First-principles data

When a single Cu adatom at an A step (with a square microfacet), with Ru in every second site of its edge, of Cu(111) is calculated with transition-state theory on RPBE with PBEsol's prefactor (remark: the same calculation in r2SCAN+rVV10 missed its lab check on barriers; the added element's arrangement is assumed; the prefactor is assumed, and may be tenfold off), the Γ$_{ex}$ per path for step descent at 25 °C is 4.5e+09 s⁻¹, the Γ$_{ex}$ per path for step descent at 100 °C is 1.5e+10 s⁻¹ and the Γ$_{ex}$ per path for step descent at 250 °C is 6.1e+10 s⁻¹.
When a single W adatom at a B step (with a triangular microfacet) of Rh(111) is calculated with transition-state theory on PBEsol (remark: the same calculation in r2SCAN+rVV10 missed its lab check on barriers; the adatom is metastable, as it's lower once it enters or rearranges the surface; the prefactor is assumed, and may be tenfold off; only a scale, as the barrier is under 3 kT), the Γ$_{ex}$ per path for step descent at 25 °C is 2.5e+11 s⁻¹, the Γ$_{ex}$ per path for step descent at 100 °C is 4e+11 s⁻¹, the Γ$_{ex}$ per path for step descent at 250 °C is 7e+11 s⁻¹ and the Γ$_{ex}$ per path for step descent at 400 °C is 9.5e+11 s⁻¹.